When a sheet of TiS2 (space group P-3m1) (3 layers) is calculated with PBE+D3(BJ) (remark: doubtful), the electronic density of states near the Fermi level (within about 0.2 eV) is 0.147 states/eV per atom. When Al1 Cu1 Ga1 (space group F4̄3m) is calculated with DFT-LDA, the electronic density of states near the Fermi level (within about 0.2 eV) is 0.289 states/eV per atom and the mean Fermi velocity ⟨v_F⟩ is 11.68 10⁵ m/s. When C1 Mo1 W1 (001) (space group P2₁/c) (12.1 Å film) is calculated with DFT-LDA, the electronic density of states near the Fermi level (within about 0.2 eV) is 0.574 states/eV per atom. We ran DFT (PBE) on Ge1 Mn1 (001) (space group P2₁3) (7.1 Å film) and found that its electronic density of states near the Fermi level (within about 0.2 eV) is 0.710 states/eV per atom, its spin polarization ratio near the Fermi energy is -4.38 % and its largest local magnetic moment (spin contribution) is 3.005 μB. When FeCoB (space group Ima2) is calculated with r2SCAN meta-GGA, the electronic density of states near the Fermi level (within about 0.2 eV) is 0.485 states/eV per atom, the spin polarization ratio near the Fermi energy is -55.74 % and the largest local magnetic moment (spin contribution) is 2.497 μB. When Ge1 Ni2 Si1 (space group Pmc2₁) is calculated with r2SCAN meta-GGA, the electronic density of states near the Fermi level (within about 0.2 eV) is 0.263 states/eV per atom. We ran r²SCAN+rVV10 on an atomically thin sheet of Mo1 Re1 S2 Te2 (space group Cm) (1 layer) and found that its electronic density of states near the Fermi level (within about 0.2 eV) is 0.417 states/eV per atom. When a (111) surface slab of Co (about 8 Å thick) is calculated with DFT-LDA, the electronic density of states near the Fermi level (within about 0.2 eV) is 0.860 states/eV per atom, the spin polarization ratio near the Fermi energy is -62.60 % and the largest local magnetic moment (spin contribution) is 1.729 μB. We ran DFT (PBE) on N1 Nb1 Ta1 (space group P3m1) and found that its electronic density of states near the Fermi level (within about 0.2 eV) is 0.381 states/eV per atom and its mean Fermi velocity ⟨v_F⟩ is 6.365 10⁵ m/s. When Co1 Mn1 Sn1 (112̄0) (space group P6₃/mmc) (6.4 Å film) is calculated with DFT (PBEsol), the electronic density of states near the Fermi level (within about 0.2 eV) is 0.958 states/eV per atom, the spin polarization ratio near the Fermi energy is -29.79 % and the largest local magnetic moment (spin contribution) is 3.240 μB. We ran PBE+D3 on the (110) surface of In (space group Im-3m) (16.2 Å film) and found that its electronic density of states near the Fermi level (within about 0.2 eV) is 0.533 states/eV per atom. We ran DFT (PBEsol) on a (101̄0) slab of palladosilicide (Pd₂Si) (5.6 Å film) and found that its electronic density of states near the Fermi level (within about 0.2 eV) is 0.317 states/eV per atom.